First-principles data

| Formula | Space group | Functional | Remark | Result |
|---|---|---|---|---|
| neodymium copper aluminum oxide (NdCu3Al4O12) | Im-3, no. 204 | r2SCAN+U | 4f levels left out | theoretical bandgap 1.57 eV |
| TlCuO2 | Cmcm | r2SCAN+U | - | heat of formation -0.65 eV atom⁻¹ |